Calculated properties

gas-phase dissociative ionization e⁻ + Si(NEt2)(OMe)2 → Si(NEt2)(OMe) + OCH3⁺ (rearranged) + 2 e⁻ | r²SCAN-D4//ωB97X-D3(BJ) (remark: not checked against measurements) | thermochemical reaction threshold ΔE(0 K): 10.25 eV